Crystal & Symmetry & Method & ε$_s$ & measured \\
\hline
Ba$_3$Ca$_3$As$_4$P$_2$ & P$\bar{6}$2m, no. 189 & r²SCAN and r²SCAN+rVV10 & 12.9 & - \\
BaZrO3 & Imma & r2SCAN & 53.3 & BaZrO3 (cubic perovskite, Pm-3m): static permittivity 43 \\
Ca$_2$CuO$_2$Cl$_2$ & I4/mmm, no. 139 & r²SCAN and HSE06 & 12.0 & - \\
Sr$_{14}$Sn$_3$As$_{12}$ & R3, no. 146 & r²SCAN and r²SCAN+rVV10 & 19.9 & - \\
pyrochlore Nd$_2$Sn$_2$O$_7$ & - & r2SCAN & 17.0 & - \\
Nd$_3$BeCrS$_7$ & P6$_3$, no. 173 & r²SCAN and HSE06 & 14.8 & - \\
Sm$_2$SCl$_4$ & C2/c, no. 15 & r2SCAN & 11.8 & - \\
Ba$_2$SrSeO$_6$ & Fm$\bar{3}$m, no. 225 & r2SCAN & 16.8 & - \\
Zr7O11N2 & P1 & r2SCAN & 31.1 & - \\
MgCo$_2$S$_4$ & Fd$\bar{3}$m, no. 227 & r2SCAN & 12.0 & - \\
AgCuGaF$_6$ & C2/c, no. 15 & r²SCAN and HSE06 & 6.5 & - \\
BaY$_2$Se$_4$ & Pnma, no. 62 & r²SCAN and r²SCAN+rVV10 & 14.2 & - \\
Zn$_2$GaO$_2$N & Cmc2$_1$, no. 36 & r2SCAN & 9.7 & - \\
Ba$_2$ZnV$_2$O$_8$ & P2$_1$/c, no. 14 & r2SCAN & 10.9 & - \\
V2O5 & Pnma & r²SCAN and r²SCAN+rVV10 & 14.8 & V2O5 (Pmmn): static permittivity 14 \\
MgHfO$_3$ & R$\bar{3}$, no. 148 & r2SCAN & 13.9 & - \\